Simulation summary

At the LAK on r2SCAN geometries level, an O atom (neighbours Ga at 2.03 Å (which has 5 O), Ga at 2.07 Å (5 O), In at 2.08 Å (5 O), In at 2.20 Å (6 O); 2.53 Å from the defect) at an O vacancy holding two H (charge +1; as two H on metals; the missing O was bonded to 3 In and 1 Zn; nearest metals Zn at 1.7 Å, In at 2.3 Å, In at 2.3 Å, In at 2.5 Å and Zn at 3.0 Å) in amorphous-phase InGaZnO<sub>4</sub> (remark: a learned potential made the glass; the structure isn't a minimum in HSE06; this form is never the stable one in HSE06) shows an isotropic ¹⁷O hyperfine coupling of -16.8 MHz, a principal ¹⁷O hyperfine value (smallest in size) of -6.4 MHz, a principal ¹⁷O hyperfine value (middle in size) of -6.5 MHz and a principal ¹⁷O hyperfine value (largest in size) of -37.4 MHz.